Computed values

r²SCAN+rVV10 run on ZnHfF6 (Fm-3m) finished: D_calc = 4.63 g/cc, formation energy with respect to competing phases = 50 meV atom⁻¹, atomisation energy per atom = 5.22 eV/atom
r²SCAN+rVV10 run on Ba4Sb4S11 (Pnnm) finished: D_calc = 4.50 g/cc, formation energy with respect to competing phases = 5 meV atom⁻¹, atomisation energy per atom = 4.13 eV/atom
r²SCAN run on Ba8Sr8Ga16O39(O2) (P1), spin-restricted finished: D_calc = 5.31 g/cc
r²SCAN+rVV10 run on calcium phosphide (C2/m) finished: D_calc = 2.25 g/cc, formation energy with respect to competing phases = -19 meV atom⁻¹, atomisation energy per atom = 4.08 eV/atom [measured: Ca3P2 (tetragonal): density 2.51 g/cm³ (288 K)]
r²SCAN run on Sr4Ir3O10 (P21/c) finished: D_calc = 7.82 g/cc, formation energy with respect to competing phases = 22 meV atom⁻¹, atomisation energy per atom = 5.32 eV/atom, DOS at EF = 0.27 per eV per atom
r²SCAN run on Zr5Te4 (I4/m) finished: D_calc = 7.01 g/cc, formation energy with respect to competing phases = -20 meV atom⁻¹, atomisation energy per atom = 5.12 eV/atom, DOS at EF = 0.63 per eV per atom
r²SCAN run on Cs6OBr4 (R-3c) finished: D_calc = 3.93 g/cc, formation energy with respect to competing phases = -6 meV atom⁻¹, atomisation energy per atom = 2.92 eV/atom
optB86b-vdW run on In3Se4 (R-3m) finished: D_calc = 6.16 g/cc, formation energy with respect to competing phases = -14 meV atom⁻¹, DOS at EF = 0.16 per eV per atom
r²SCAN run on NaCdVO4 (Cmcm) finished: D_calc = 4.44 g/cc, formation energy with respect to competing phases = -35 meV atom⁻¹, atomisation energy per atom = 4.80 eV/atom
r²SCAN+rVV10 run on La4Ru2Cl (R-3m) finished: D_calc = 6.44 g/cc, formation energy with respect to competing phases = 41 meV atom⁻¹, atomisation energy per atom = 5.27 eV/atom, DOS at EF = 0.37 per eV per atom
LDA run on YNi4As2 (P42/mnm) finished: D_calc = 8.50 g/cc, DOS at EF = 0.68 per eV per atom
vdW-DF3-opt2 run on hafnium ditelluride (P-3m1) finished: D_calc = 8.11 g/cc, formation energy with respect to competing phases = -89 meV atom⁻¹, DOS at EF = 0.29 per eV per atom
r²SCAN run on HfZrN (P3m1) finished: D_calc = 9.85 g/cc, formation energy with respect to competing phases = 20 meV atom⁻¹, atomisation energy per atom = 6.96 eV/atom, DOS at EF = 0.82 per eV per atom
r²SCAN+U run on Li12BiFe4O3(HPO4)3(PO4)4(OH) (P1) finished: D_calc = 3.42 g/cc, formation energy with respect to competing phases = 102 meV atom⁻¹
r²SCAN run on Hf4SnC3 (P63/mmc) finished: D_calc = 12.09 g/cc, formation energy with respect to competing phases = 0 meV atom⁻¹, atomisation energy per atom = 7.43 eV/atom, DOS at EF = 0.27 per eV per atom
r²SCAN+rVV10 run on FeSi-type RuGe finished: D_calc = 10.19 g/cc, formation energy with respect to competing phases = 3 meV atom⁻¹, atomisation energy per atom = 5.66 eV/atom